a-InGaZnO4 (low density, 5.53 g/cc), Ga atom (bonded to 5 O at 1.83 to 2.18 Å), undefected host, quenched structure no. 2 by r2SCAN with semicore states (remark: such values missed their lab check; a learned potential made the glass) → ⁷¹Ga quadrupole coupling constant (C_Q) 21.9 MHz